Calculated properties

compound; space group; method; result
Mg3MoO6; R3; a calculation of effective masses (r2SCAN on HSE06's structure, without spin-orbit coupling); "electron DOS mass 6.53 m_e; hole DOS mass 5.26 m_e; average hole effective mass 3.57 m_e; smallest splitting between the lowest and next conduction bands near the conduction band minimum 0.18 eV; m*e along the lightest axis 2.20 m_e; electron effective mass in the heaviest direction 9.05 m_e"
BaGe₂O₅; #64; r2SCAN; "electron DOS mass 0.33 m_e; hole DOS mass 4.55 m_e; smallest splitting between the lowest and next conduction bands near the conduction band minimum 0.54 eV; m*e along the lightest axis 0.28 m_e; electron effective mass in the heaviest direction 0.47 m_e; magnitude of the exchange splitting of the conduction band edge 0.00 eV"